First-principles data

α-cristobalite SiO$_{2}$(101) slab with 4.9 single Si–OH groups per square nanometer of surface, reaction O-AlMe2* + iPrOH → O-AlMe(OiPr)* + CH4 (co-reactant's ligand exchange; following O-H* + AlMe3 → O-AlMe2* + CH4; the grafted Al is bonded to one O and one OH of the surface), 1.63 nm² supercell by HSE06-D3(BJ)//r2SCAN+rVV10 with a ωB97M-V cluster correction (remark: r2SCAN+rVV10 missed its lab check on barriers) => E$_{act}$ (adsorbed reactants → TS) 1.04 eV, E(TS) − E(separated reactants) -0.02 eV, reverse barrier from the adsorbed products 1.37 eV